m-hafnium oxide, pair made of lanthanum incorporated on the hafnium sublattice and lutetium incorporated on the hafnium sublattice by HSE06 (remark: the host may rearrange around La_Hf–Lu_Hf(+2); the host may rearrange around La_Hf(+2)) -> binding energy (positive if they attract) (Fermi level at the host's own trapped hole's level) 1.07 eV